DFT results

compound & space group & case & theory & result & experimental value \\
\hline
Cd$_{2}$TeO$_{5}$ & C2/c & - & DFT (r2SCAN) & formation energy per atom -1.3 eV atom⁻¹ & - \\
Cd$_{15}$AuO$_{8}$Te$_{8}$ & P1 & - & DFT (r2SCAN) & volume 24 Å3/atom & - \\
ThIr5 & P6/mmm & - & DFT (r2SCAN) & bulk modulus K 265 GPa & - \\
ScMoN & P4/nmm & - & DFT (r2SCAN) & calculated density 6.52 g cm⁻³; cohesive energy per atom 6.12 eV atom⁻¹; Fermi-level density of states 0.299 per eV per atom & - \\
Li$_{2}$MnBr$_{6}$ & R-3 & - & r²SCAN+rVV10 & bulk modulus K 19 GPa & - \\
Ra2Y2O5 & Pbam & - & DFT (r2SCAN) & net magnetic moment μ 0.0 μB per atom & - \\
ordered In$_{0.5}$Ga$_{0.5}$O & R-3m & neutral oxygen vacancy (V$_{\mathrm{O}}$) & DFT (r2SCAN) & change in net magnetic moment per vacancy 0.00 Bohr magnetons & - \\
(22-43)-oriented C40 niobium disilicide surface & - & - & DFT (LDA) & vacuum work function 4.6 eV & NbSi2 (P6222): work function 4.19 eV (298 K) \\